{"compound": "In4Sb3As", "space_group": "P-43m", "system": "Ag on In's site", "method": "the study of a defect (r2SCAN+rVV10, against HSE06's band edges)", "defect formation enthalpy at mid-gap E_F under the growth conditions most favourable to the defect [eV]": 1.55}
{"compound": "ordered ZnSnSb0.5P1.5", "space_group": "C2", "system": "gallium interstitial defect", "method": "the study of a defect (r2SCAN+rVV10, against HSE06's band edges)", "defect formation enthalpy at mid-gap E_F under the growth conditions most favourable to the defect [eV]": 2.56, "interstitial formation energy at mid-gap (elemental reference) [eV]": 2.01}
{"compound": "zinc silicate phase II", "system": "substitutional antimony impurity at the silicon site", "method": "the study of a defect (r2SCAN, against HSE06's band edges)", "defect formation enthalpy at mid-gap E_F under the growth conditions most favourable to the defect [eV]": 0.96}
{"compound": "AgAs2In3Te2", "space_group": "P-4m2", "system": "nickel interstitial defect", "method": "the study of a defect (r2SCAN+rVV10, against HSE06's band edges)", "defect formation enthalpy at mid-gap E_F under the growth conditions most favourable to the defect [eV]": 1.56, "interstitial formation energy at mid-gap (elemental reference) [eV]": 1.19}
{"compound": "NiAs-type magnesium telluride", "system": "substitutional nickel impurity at the magnesium site", "method": "the study of a defect (r2SCAN+rVV10, against HSE06's band edges)", "defect formation enthalpy at mid-gap E_F under the growth conditions most favourable to the defect [eV]": 0.85}
{"compound": "bismuth(III) telluride (Bi2Te3)", "space_group": "C2/m", "system": "hydrogen interstitial defect", "method": "the study of a defect (r2SCAN+rVV10, against HSE06's band edges)", "defect formation enthalpy at mid-gap E_F under the growth conditions most favourable to the defect [eV]": 0.96}
{"compound": "ordered CdSe0.75S0.25", "space_group": "Pmn21", "system": "substitutional arsenic impurity at the selenium site", "method": "the study of a defect (r2SCAN+rVV10, against HSE06's band edges, with one trapped carrier's self-interaction removed)", "defect formation enthalpy at mid-gap E_F under the growth conditions most favourable to the defect [eV]": 1.03}
{"compound": "Br25NaTc12", "space_group": "P-1", "system": "hydrogen interstitial defect", "method": "the study of a defect (r2SCAN+rVV10, against HSE06's band edges)", "defect formation enthalpy at mid-gap E_F under the growth conditions most favourable to the defect [eV]": 0.82}
{"compound": "Cu2ZnSiTe3S", "space_group": "Cm", "system": "V on Si's site", "method": "the study of a defect (r2SCAN, against HSE06's band edges)", "defect formation enthalpy at mid-gap E_F under the growth conditions most favourable to the defect [eV]": 0.89, "defect formation energy E_f (most stable site, E_F at mid-gap, growth conditions favoring the defect) [eV]": 0.89}
{"compound": "Y2MoO6", "space_group": "C2/c", "system": "interstitial Ta", "method": "the study of a defect (r2SCAN, against HSE06's band edges, with one trapped carrier's self-interaction removed)", "defect formation enthalpy at mid-gap E_F under the growth conditions most favourable to the defect [eV]": 1.48, "interstitial formation energy at mid-gap (elemental reference) [eV]": -3.25}
{"compound": "1T-TiS2", "space_group": "P-3m1", "system": "interstitial Al", "method": "the study of a defect (r2SCAN+rVV10, against HSE06's band edges)", "defect formation enthalpy at mid-gap E_F under the growth conditions most favourable to the defect [eV]": -0.33, "interstitial formation energy at mid-gap (elemental reference) [eV]": -2.40}
{"compound": "O9Sr3W2", "space_group": "C2/c", "system": "gallium interstitial defect", "method": "the study of a defect (r2SCAN, against HSE06's band edges, with one trapped carrier's self-interaction removed)", "defect formation enthalpy at mid-gap E_F under the growth conditions most favourable to the defect [eV]": -1.06, "interstitial formation energy at mid-gap (elemental reference) [eV]": -1.11}
{"compound": "orthorhombic tantalum(V) nitride", "system": "silicon interstitial defect", "method": "the study of a defect (r2SCAN, against HSE06's band edges)", "defect formation enthalpy at mid-gap E_F under the growth conditions most favourable to the defect [eV]": 0.16, "interstitial formation energy at mid-gap (elemental reference) [eV]": -1.47}
{"compound": "Ca2Ge7O16", "space_group": "P-4b2", "system": "calcium self-interstitial", "method": "the study of a defect (r2SCAN, against HSE06's band edges, with one trapped carrier's self-interaction removed)", "defect formation enthalpy at mid-gap E_F under the growth conditions most favourable to the defect [eV]": -0.96, "interstitial formation energy at mid-gap (elemental reference) [eV]": -5.60}
{"compound": "ordered GaSb0.75As0.25", "space_group": "P-43m", "system": "hydrogen interstitial defect", "method": "the study of a defect (r2SCAN+rVV10, against HSE06's band edges)", "defect formation enthalpy at mid-gap E_F under the growth conditions most favourable to the defect [eV]": 1.82}
{"compound": "molybdenum dinitride (MoN2)", "space_group": "P-6m2", "system": "substitutional polonium impurity at the nitrogen site", "method": "the study of a defect (r2SCAN, against HSE06's band edges)", "defect formation enthalpy at mid-gap E_F under the growth conditions most favourable to the defect [eV]": 11.68}
{"compound": "zinc molybdate (ZnMoO4)", "space_group": "P-1", "system": "sodium interstitial defect", "method": "the study of a defect (r2SCAN, against HSE06's band edges, with one trapped carrier's self-interaction removed)", "defect formation enthalpy at mid-gap E_F under the growth conditions most favourable to the defect [eV]": -0.39, "interstitial formation energy at mid-gap (elemental reference) [eV]": -2.84}
{"compound": "In4O12Sn3", "space_group": "P-1", "system": "substitutional zinc impurity at the indium site", "method": "the study of a defect (r2SCAN, against HSE06's band edges)", "defect formation enthalpy at mid-gap E_F under the growth conditions most favourable to the defect [eV]": 1.70}
{"compound": "BiSbTe3", "space_group": "P2/m", "system": "interstitial Zn", "method": "the study of a defect (r2SCAN+rVV10, against HSE06's band edges)", "defect formation enthalpy at mid-gap E_F under the growth conditions most favourable to the defect [eV]": 1.15, "interstitial formation energy at mid-gap (elemental reference) [eV]": 0.30}
{"compound": "Be2Sn2AsP3", "space_group": "C2", "system": "interstitial S", "method": "the study of a defect (r2SCAN, against HSE06's band edges)", "defect formation enthalpy at mid-gap E_F under the growth conditions most favourable to the defect [eV]": 3.58, "interstitial formation energy at mid-gap (elemental reference) [eV]": 1.84}
{"compound": "Bi2Mg4O9", "space_group": "P-3c1", "system": "Si on Bi's site", "method": "the study of a defect (r2SCAN, against HSE06's band edges)", "defect formation enthalpy at mid-gap E_F under the growth conditions most favourable to the defect [eV]": 2.49}
{"compound": "AsMgPSn", "space_group": "I212121", "system": "substitutional manganese impurity at the tin site", "method": "the study of a defect (r2SCAN+rVV10, against HSE06's band edges)", "defect formation enthalpy at mid-gap E_F under the growth conditions most favourable to the defect [eV]": 1.91}
{"compound": "ZnGaAsS", "space_group": "R3m", "system": "Co on Ga's site", "method": "the study of a defect (r2SCAN, against HSE06's band edges)", "defect formation enthalpy at mid-gap E_F under the growth conditions most favourable to the defect [eV]": 0.77}
{"compound": "YMoN3", "space_group": "C2/c", "system": "V on Mo's site", "method": "the study of a defect (r2SCAN, against HSE06's band edges)", "defect formation enthalpy at mid-gap E_F under the growth conditions most favourable to the defect [eV]": 1.19, "defect formation energy E_f (most stable site, E_F at mid-gap, growth conditions favoring the defect) [eV]": 1.19}
{"compound": "ordered Ge0.5Si0.5S2", "space_group": "I-4", "system": "substitutional iron impurity at the germanium site", "method": "the study of a defect (r2SCAN, against HSE06's band edges)", "defect formation enthalpy at mid-gap E_F under the growth conditions most favourable to the defect [eV]": 0.95}
{"compound": "O3SnZr", "space_group": "R-3", "system": "silver interstitial defect", "method": "the study of a defect (r2SCAN+rVV10, against HSE06's band edges)", "defect formation enthalpy at mid-gap E_F under the growth conditions most favourable to the defect [eV]": 1.79, "interstitial formation energy at mid-gap (elemental reference) [eV]": 1.79}
{"compound": "MgC20N2F28", "space_group": "P-1", "system": "Ge on N's site", "method": "the study of a defect (r2SCAN+rVV10, against HSE06's band edges)", "defect formation enthalpy at mid-gap E_F under the growth conditions most favourable to the defect [eV]": 5.96}
{"compound": "K2Te3Th", "space_group": "C2/m", "system": "substitutional iodine impurity at the tellurium site", "method": "the study of a defect (r2SCAN, against HSE06's band edges, with one trapped carrier's self-interaction removed)", "defect formation enthalpy at mid-gap E_F under the growth conditions most favourable to the defect [eV]": -0.07}
{"compound": "ordered PbZr0.6Ti0.4O3", "space_group": "Cm", "system": "substitutional iron impurity at the titanium site", "method": "the study of a defect (r2SCAN, against HSE06's band edges)", "defect formation enthalpy at mid-gap E_F under the growth conditions most favourable to the defect [eV]": -0.02}
{"compound": "gallium(III) nitride (GaN)", "system": "zinc interstitial defect", "method": "the study of a defect (r2SCAN, against HSE06's band edges)", "defect formation enthalpy at mid-gap E_F under the growth conditions most favourable to the defect [eV]": 4.36, "interstitial formation energy at mid-gap (elemental reference) [eV]": 4.36}
{"compound": "Bi3S6Sc", "space_group": "R-3", "system": "substitutional strontium impurity at the bismuth site", "method": "the study of a defect (r2SCAN, against HSE06's band edges)", "defect formation enthalpy at mid-gap E_F under the growth conditions most favourable to the defect [eV]": 0.21}
{"compound": "zincblende silicon carbide", "system": "substitutional palladium impurity at the silicon site", "method": "the study of a defect (r2SCAN, against HSE06's band edges)", "defect formation enthalpy at mid-gap E_F under the growth conditions most favourable to the defect [eV]": 5.51}